r2SCAN predicts that Ag1 In1 [P3m1] (-0.8% uniaxial strain along [0001]) (remark: doubtful) has a density of states within about 0.2 eV of the Fermi level of 0.303 states/eV per atom.
r2SCAN gives ordered CoGa0.5Al0.5 [P4/mmm] (+1.6% biaxial strain in the (100) plane, other dimensions held) a density of states within about 0.2 eV of the Fermi level of 0.494 states/eV per atom and a mean Fermi velocity of 2.448 10⁵ m/s.